{"formula": "monoclinic La2ZnGa2", "sg": "C2/m", "xc": "r²SCAN", "electrons per atom (filled shells, Ga 4s)": 1.2, "band centre from the Fermi level (filled shells, Ga 4s) [eV]": -5.99, "electrons per atom (filled shells, Ga 4p)": 2.4, "band centre from the Fermi level (filled shells, Ga 4p) [eV]": -1.65}